{"formula": "MgFeAl6Si2O12(BO3)2", "sg": "Pmc21", "xc": "Meep, on r²SCAN+U with the gap of HSE06", "wire-grid polarizer extinction ratio at 193 nm [dB]": 0.7, "193 nm transmittance as a wire-grid polarizer [%]": 92}
{"formula": "monoclinic ZnRuO₄", "sg": "P2/c, no. 13", "xc": "Meep, on r²SCAN with the gap of HSE06", "wire-grid polarizer extinction ratio at 193 nm [dB]": 50.2, "193 nm transmittance as a wire-grid polarizer [%]": 28}
{"formula": "orthorhombic CaNi₂Al", "sg": "Pmma, no. 51", "xc": "Meep, on r²SCAN", "wire-grid polarizer extinction ratio at 193 nm [dB]": 7.8, "193 nm transmittance as a wire-grid polarizer [%]": 21}
{"formula": "tetragonal Cu₂MgGeTe₄", "sg": "I4̄2m, no. 121", "xc": "Meep, on r²SCAN+rVV10 with the gap of HSE06", "wire-grid polarizer extinction ratio at 193 nm [dB]": 26.2, "193 nm transmittance as a wire-grid polarizer [%]": 30}
{"formula": "triclinic Mg₃Ga₄O₉", "sg": "P1̄, no. 2", "xc": "Meep, on r²SCAN with the gap of HSE06", "wire-grid polarizer extinction ratio at 193 nm [dB]": 6.8, "193 nm transmittance as a wire-grid polarizer [%]": 63}
{"formula": "hexagonal Sc₄AsTe₃", "sg": "P6₃/mmc, no. 194", "xc": "Meep, on r²SCAN+rVV10", "wire-grid polarizer extinction ratio at 193 nm [dB]": 24.0, "193 nm transmittance as a wire-grid polarizer [%]": 29}
{"formula": "orthorhombic ThRhCd₂", "sg": "Cmcm, no. 63", "xc": "Meep, on r²SCAN", "wire-grid polarizer extinction ratio at 193 nm [dB]": 12.3, "193 nm transmittance as a wire-grid polarizer [%]": 27}
{"formula": "cubic Ni₂GeO₄", "sg": "Fd3̄m, no. 227", "xc": "Meep, on r²SCAN+U with the gap of HSE06", "wire-grid polarizer extinction ratio at 193 nm [dB]": 20.5, "193 nm transmittance as a wire-grid polarizer [%]": 37}
{"formula": "monoclinic Au₄Tl₂Si", "sg": "C2/m, no. 12", "xc": "Meep, on r²SCAN", "wire-grid polarizer extinction ratio at 193 nm [dB]": 10.5, "193 nm transmittance as a wire-grid polarizer [%]": 23}
{"formula": "Nb₄SiC₃ MAX phase", "xc": "Meep, on r²SCAN+rVV10", "wire-grid polarizer extinction ratio at 193 nm [dB]": 26.0, "193 nm transmittance as a wire-grid polarizer [%]": 31}
{"formula": "cubic Fe₂CrAl", "sg": "F4̄3m, no. 216", "xc": "Meep, on r²SCAN", "wire-grid polarizer extinction ratio at 193 nm [dB]": 24.7, "193 nm transmittance as a wire-grid polarizer [%]": 29}
{"formula": "tetragonal Cs₂Ag₂F₅", "sg": "P4/mmm, no. 123", "xc": "Meep, on r²SCAN+rVV10", "wire-grid polarizer extinction ratio at 193 nm [dB]": 3.6, "193 nm transmittance as a wire-grid polarizer [%]": 68}